Computed values

Compound  Symmetry  System  Theory  Remark  Bader charge of the Be atom in charge state +3 [e]  Bader charge of the Be atom in charge state +1 [e]
CaF2  Fm-3m  Be on Ca's site  r²SCAN  this charge state isn't settled  1.79  1.79